Cs2MgFe(CN)6 (cesium magnesium hexacyanoferrate(II)) [Fm-3m], electrons as charge carriers / HSE06 with spin–orbit coupling / thermoelectric power at 600 K and a carrier density of 1e+18 cm⁻³: -746 uV/K / thermoelectric power at 600 K and a carrier density of 1e+19 cm⁻³: -548 uV/K / thermoelectric power at 600 K and a carrier density of 1e+20 cm⁻³: -352 uV/K / thermoelectric power at 600 K and a carrier density of 1e+21 cm⁻³: -172 uV/K
ZnGeAs2 (zinc germanium arsenide) [P-4m2], hole-type charge carriers / HSE06 with spin–orbit coupling / thermoelectric power at 600 K and a carrier density of 1e+18 cm⁻³: -69 uV/K / thermoelectric power at 600 K and a carrier density of 1e+19 cm⁻³: 127 uV/K / thermoelectric power at 600 K and a carrier density of 1e+20 cm⁻³: 165 uV/K / thermoelectric power at 600 K and a carrier density of 1e+21 cm⁻³: 68 uV/K
Ca3CoScO6 [R-3c], holes / HSE06 with spin–orbit coupling / thermoelectric power at 600 K and a carrier density of 1e+18 cm⁻³: 750 uV/K / thermoelectric power at 600 K and a carrier density of 1e+19 cm⁻³: 552 uV/K / thermoelectric power at 600 K and a carrier density of 1e+20 cm⁻³: 356 uV/K / thermoelectric power at 600 K and a carrier density of 1e+21 cm⁻³: 178 uV/K
NiGeS3 [C2/m], electrons / HSE06 with spin–orbit coupling / thermoelectric power at 600 K and a carrier density of 1e+18 cm⁻³: -657 uV/K / thermoelectric power at 600 K and a carrier density of 1e+19 cm⁻³: -459 uV/K / thermoelectric power at 600 K and a carrier density of 1e+20 cm⁻³: -271 uV/K / thermoelectric power at 600 K and a carrier density of 1e+21 cm⁻³: -134 uV/K
SrBi2Ta2O9 [Aea2], holes / r2SCAN with spin–orbit coupling / thermoelectric power at 600 K and a carrier density of 1e+20 cm⁻³: 408 uV/K / thermoelectric power at 600 K and a carrier density of 1e+21 cm⁻³: 209 uV/K
YPtGe2 [Immm], hole-type charge carriers / HSE06 with spin–orbit coupling / thermoelectric power at 600 K and a carrier density of 1e+18 cm⁻³: 7 uV/K / thermoelectric power at 600 K and a carrier density of 1e+19 cm⁻³: 7 uV/K / thermoelectric power at 600 K and a carrier density of 1e+20 cm⁻³: 7 uV/K / thermoelectric power at 600 K and a carrier density of 1e+21 cm⁻³: 9 uV/K
Bi4SnTe7 [P-3m1], hole-type charge carriers / HSE06 with spin–orbit coupling / thermoelectric power at 600 K and a carrier density of 1e+18 cm⁻³: 20 uV/K / thermoelectric power at 600 K and a carrier density of 1e+19 cm⁻³: 59 uV/K
AgCu2SbS4 [I-42m], hole-type charge carriers / HSE06 with spin–orbit coupling / thermoelectric power at 600 K and a carrier density of 1e+18 cm⁻³: 625 uV/K / thermoelectric power at 600 K and a carrier density of 1e+19 cm⁻³: 431 uV/K / thermoelectric power at 600 K and a carrier density of 1e+20 cm⁻³: 252 uV/K / thermoelectric power at 600 K and a carrier density of 1e+21 cm⁻³: 111 uV/K
As2SeS2 [P21/c], electrons / r2SCAN with spin–orbit coupling / thermoelectric power at 600 K and a carrier density of 1e+21 cm⁻³: -39 uV/K
tetragonal lanthanum niobate, electrons as charge carriers / HSE06 with spin–orbit coupling / thermoelectric power at 600 K and a carrier density of 1e+18 cm⁻³: -802 uV/K / thermoelectric power at 600 K and a carrier density of 1e+19 cm⁻³: -603 uV/K / thermoelectric power at 600 K and a carrier density of 1e+20 cm⁻³: -405 uV/K / thermoelectric power at 600 K and a carrier density of 1e+21 cm⁻³: -208 uV/K
ordered In0.25Al0.75Te [P6_3mc], hole-type charge carriers / r2SCAN with spin–orbit coupling (remark: The undoped crystal's own electrons and holes change the coefficient by 10 μV/K or more up to 10¹⁸ per cm³ at 900 K, and the second set's often at heavier doping and lower temperature too. Those values hang on the gap, and on giving electrons and holes the same relaxation time. r2SCAN usually makes a gap too narrow. HSE06 gives these bands a gap of 1.27 eV) / thermoelectric power at 600 K and a carrier density of 1e+20 cm⁻³: 124 uV/K
YAs3O9 [Cc], electrons as charge carriers / HSE06 with spin–orbit coupling / thermoelectric power at 600 K and a carrier density of 1e+21 cm⁻³: -33 uV/K
SiC [P63mc], holes / r2SCAN with spin–orbit coupling / thermoelectric power at 600 K and a carrier density of 1e+18 cm⁻³: 690 uV/K / thermoelectric power at 600 K and a carrier density of 1e+19 cm⁻³: 492 uV/K / thermoelectric power at 600 K and a carrier density of 1e+20 cm⁻³: 296 uV/K
half-Heusler TiRhSb [F-43m], electrons as charge carriers / HSE06 with spin–orbit coupling / thermoelectric power at 600 K and a carrier density of 1e+18 cm⁻³: -802 uV/K / thermoelectric power at 600 K and a carrier density of 1e+19 cm⁻³: -604 uV/K / thermoelectric power at 600 K and a carrier density of 1e+20 cm⁻³: -407 uV/K / thermoelectric power at 600 K and a carrier density of 1e+21 cm⁻³: -218 uV/K
monoclinic potassium hexachlorostannate, electrons as charge carriers / r2SCAN with spin–orbit coupling / thermoelectric power at 600 K and a carrier density of 1e+21 cm⁻³: -44 uV/K
davidlloydite (Zn3(AsO4)2·4H2O), hole-type charge carriers / HSE06 with spin–orbit coupling (remark: The holes are so heavy that they may hop rather than move in bands, which the calculation assumes) / thermoelectric power at 600 K and a carrier density of 1e+18 cm⁻³: 842 uV/K / thermoelectric power at 600 K and a carrier density of 1e+19 cm⁻³: 644 uV/K / thermoelectric power at 600 K and a carrier density of 1e+20 cm⁻³: 446 uV/K / thermoelectric power at 600 K and a carrier density of 1e+21 cm⁻³: 248 uV/K